{"formula": "CaPdAl", "sg": "No. 63", "xc": "r²SCAN", "crystal density [g/cc]": 4.66, "energy relative to the most stable decomposition products [meV/atom]": 21, "cohesive energy [eV atom⁻¹]": 3.99, "electronic DOS g(EF) [per eV per atom]": 0.42}
{"formula": "Ca2NiN2", "sg": "No. 139", "xc": "r²SCAN+rVV10", "E_f [eV atom⁻¹]": -0.89}